Computed values

compound & space group & method & result \\
\hline
TlPdCl3 & Pm-3m, no. 221 & r²SCAN & occupied Cl 3p band centre relative to the VBM -2.88 eV \\
K4EuGe2Se6 & C2, no. 5 & r²SCAN+rVV10 & average QTAIM atomic volume of K 21.7 Å³; average QTAIM atomic volume of Eu 22.2 Å³; average QTAIM atomic volume of Ge 17.1 Å³; average QTAIM atomic volume of Se 40.9 Å³ \\
C15H11Br2N3Zn & C2/c & r²SCAN+rVV10 & calculated lowest direct bandgap 2.80 eV \\
wolframite-type FeVO4 & - & r²SCAN+U & main component Vzz of the EFG tensor at Fe -3.29 ×10²¹ V/m²; EFG asymmetry parameter η at the Fe site 0.88; main component Vzz of the EFG tensor at V 3.95 ×10²¹ V/m²; EFG asymmetry parameter η at the V site 0.62; magnitude of CQ(V) 4.97 MHz; position of the highest-frequency peak in the vanadium NQR spectrum 1.02 MHz \\
TaVMn2Ir2Al2 & P-4m2, no. 115 & r²SCAN & elastic tensor component C11 440 GPa; elastic tensor component C12 149 GPa; elastic tensor component C13 163 GPa; elastic tensor component C33 435 GPa; elastic tensor component C44 144 GPa; elastic tensor component C66 136 GPa \\
PdCuAsO & P4/nmm, no. 129 & r²SCAN & net magnetization 0.00 Bohr magnetons per atom \\
C24H20N2O6 & P-1, no. 2 & r²SCAN+rVV10 & elastic tensor component C24 1.8 GPa; elastic tensor component C25 2.2 GPa; elastic tensor component C26 1.7 GPa; elastic tensor component C34 2.4 GPa; elastic tensor component C35 -4.8 GPa; elastic tensor component C36 -4.5 GPa \\
Pa2AgAl3 & P6_3/mmc, no. 194 & r²SCAN & smallest protactinium–protactinium separation d_min 2.70 Å; minimum Ag–Al interatomic distance 2.73 Å \\
MgZr5Ru6 & Immm, no. 71 & r²SCAN & bulk resistivity times mean free path along the axis where the product is largest 19.2 ×10⁻¹⁶ Ω m² \\
Sr2Au5Si3 & Ibam, no. 72 & r²SCAN & optical dielectric constant (real part, 633 nm) -7.8; imaginary part of the dielectric function at 633 nm 16 \\
Hf2ZrB6 & P6/mmm, no. 191 & r²SCAN & mean atomic volume 10.0 Å^3/atom \\
CaPd2Ga2 & I4/mmm & r²SCAN & light transmittance τv of a 10 nm layer 39 %; hyperbolic bandwidth 0.00 eV; interband ε2 averaged over 800–2500 nm 40 \\